## the reaction Ir(cod)(Cp)* → Ir(cod)* + (Cp)* on Ir(111) precovered with 1.2 (Cp) per nm², 1.61 nm² cell, cod: 1,5-cyclooctadiene
harmonic transition-state theory on rev-vdW-DF2 results
remark: this method missed its lab check on clean surfaces' barriers; any barrier to entering the layer is left out; DFT didn't follow the whole path; may be too fast, as any rise to the separated fragments isn't counted
log10(reaction probability per collision from the gas) at 300 °C, site blocking by the layer ignored: -5.6

## the reaction RhF6* → RhF5* + F* on Rh(111) precovered with 6.0 NH per nm², 1.01 nm² cell
harmonic transition-state theory on r2SCAN+rVV10//rev-vdW-DF2 results
remark: the same calculation in rev-vdW-DF2 missed its lab check on clean surfaces' barriers; the layer rearranges into a higher form than its reference, and a lower one may exist; any barrier to entering the layer is left out; the slab's lower magnetic state isn't used; may be too fast, as any rise to the separated fragments isn't counted
log10(reaction probability per collision from the gas) at 300 °C, site blocking by the layer ignored: 0.0

## Si2H6* → 2 SiH3* on Br-precovered Mo(321) (6.3 Br/nm²), simulation cell of 1.11 nm² in the surface plane
harmonic transition-state theory on optB88-vdW//rev-vdW-DF2 results
remark: the same calculation in rev-vdW-DF2 missed its lab check on clean surfaces' barriers; the barrier may be far too high, as the path may not begin at the reactant's lowest pose; the layer rearranges into a higher form than its reference, and a lower one may exist; only an estimate, as no saddle converged
log10(reaction probability per collision from the gas) at 300 °C, site blocking by the layer ignored: -2.9

## bond-breaking step HCOOH* → HCOO* + hydrogen adatom on ruthenium (0001) with a preadsorbed CO density of 5.9 nm⁻², simulation cell of 1.02 nm² in the surface plane
harmonic transition-state theory on optB88-vdW//rev-vdW-DF2 results
remark: the same calculation in rev-vdW-DF2 missed its lab check on clean surfaces' barriers; any barrier to entering the layer is left out
log10(reaction probability per collision from the gas) at 300 °C, site blocking by the layer ignored: 0.0